Calculations on shear displacement by [100] across the (001) plane in NiSi2 [Fm-3m] (between atomic planes 1.35 Å apart) with LDA on r2SCAN geometries (remark: not checked against measurements) yield a unstable stacking fault energy (relaxed only along the normal) of 1628 mJ/m².
Calculations on 1/2[1-10](110) slip in HfN [Fm-3m] (under 3% tensile strain along the plane's normal, counting the work against that constant stress) with LDA on r2SCAN geometries (remark: not checked against measurements) yield a unstable stacking fault energy (relaxed only along the normal) of 1069 mJ/m².
With PBEsol on r2SCAN geometries, we obtain for 1/2[1-10](111) slip in ZnTe [F-43m] (in the shuffle set, with 10×10²⁰ free electrons per cm³) (remark: not checked against measurements) a unstable stacking fault energy (also relaxed sideways) of 356 mJ/m².
With DFT-r2SCAN, we obtain for shear displacement by [100] across the (010) plane in Sn [I41/amd] (remark: not checked against measurements) a unstable stacking fault energy (relaxed only along the normal) of 424 mJ/m², a fraction of the slip at the energy's maximum (relaxed only along the normal) of 0.29 and a greatest restoring stress (relaxed only along the normal) of 4.13 GPa.